Calculated properties

r2SCAN run on Mn₃Ta₂Ge in R3̄m, substitutional Ti impurity at the Ta site, 1 in 8 (remark: doubtful) finished: density of states N(E) averaged over approximately E_F ± 0.4 eV = 0.703 states/eV per atom, spin polarization near the Fermi level = 0.45 %, net spin magnetization integrated over the cell = 19.57 Bohr magnetons, largest local spin magnetic moment μ_spin = 2.215 Bohr magnetons
r2SCAN run on Ir₂BaBP in I4mm, neutral P vacancy, 25-atom cell finished: density of states N(E) averaged over approximately E_F ± 0.4 eV = 0.373 states/eV per atom